First-principles data

We ran r²SCAN+rVV10 on a free-standing (101) slab of tetragonal (P42/nmc) ZrO2 with 5 cation layers (indexed on a 3.6 × 3.6 × 5.2 Å cell, with 3 NH3 taken up on each face per 45 Å² cell) (remark: not checked against measurements; it may have no barrier to the lower form; only metastable) and found that its average cation Bader charge in cation layer 1 from the surface (averaged over both surfaces) is 2.67 e, its average cation Bader charge in cation layer 2 from the surface (averaged over both surfaces) is 2.68 e and its average cation Bader charge in cation layer 3 from the surface (averaged over both surfaces) is 2.68 e.
We ran r²SCAN+rVV10 on an M-phase (P21/c) HfO2 (-101) film with 3 layers of metal ions and vacuum on both sides (bare) (remark: not checked against measurements; the film left that phase as it relaxed, and what it became depends on the search) and found that its average cation Bader charge in cation layer 1 from the surface (averaged over both surfaces) is 2.59 e and its average cation Bader charge in cation layer 2 from the surface (averaged over both surfaces) is 2.62 e.
When a Pca2_1 Hf0.5Zr0.5O2 (001) slab in vacuum (6 cation layers) (polar axis c, Hf and Zr in alternate planes, at +3% biaxial strain, bare, faces named by its polarization as cut) is calculated with r²SCAN+rVV10 (remark: not checked against measurements; the film left that phase as it relaxed, and what it became depends on the search), the average cation Bader charge in cation layer 1 (counted from the positive polar surface) is 2.58 e, the average cation Bader charge in cation layer 2 (counted from the positive polar surface) is 2.65 e, the average cation Bader charge in cation layer 3 (counted from the positive polar surface) is 2.66 e, the average cation Bader charge in cation layer 4 (counted from the positive polar surface) is 2.66 e, the average cation Bader charge in cation layer 5 (counted from the positive polar surface) is 2.65 e and the average cation Bader charge in cation layer 6 (counted from the positive polar surface) is 2.58 e.